Simulation summary

## TiSi2-type RuAl<sub>2</sub>
optB88-vdW results
formation energy: -0.69 eV per atom

## Zr3S5Se (P3m1)
TM results
remark: doubtful: it includes the strain energy of another functional's geometry
formation energy: -1.44 eV per atom

## Ge2SnC2 (Imm2)
r2SCAN+rVV10 results
formation energy: 0.76 eV per atom

## CaTaNO2 (I4/mcm)
GAM results
formation energy: -1.86 eV per atom

## Pb<sub>4</sub>CdSnS<sub>6</sub> (P2/m)
r²SCAN results
remark: doubtful: it includes the strain energy of another functional's geometry
formation energy: -0.63 eV per atom

## Nb<sub>3</sub>VAu<sub>2</sub> (P-1)
HSE06 results
remark: doubtful: it includes the strain energy of another functional's geometry
formation energy: -0.10 eV per atom

## NbWCoCu (Pmm2)
RPA@r2SCAN results
formation energy: 0.16 eV per atom

## Cs2Te5 (C2/m)
RPA@r2SCAN results
formation energy: -0.67 eV per atom